Computed values

SnC2O6 (space group C2)
functional: HSE06@PBE
computed minimum direct energy gap: 5.196 eV

SiGe (space group P-3m1), (0001) biaxial strain, ε = +1.5%
functional: HSE06
computed minimum direct energy gap: 0.632 eV

Ba2PSbO6 (space group Fm-3m)
functional: HSE06@PBE
computed minimum direct energy gap: 4.272 eV

ScIn2GaN4 (space group P3m1)
functional: GW (G0W0@PBEsol)
computed minimum direct energy gap: 1.403 eV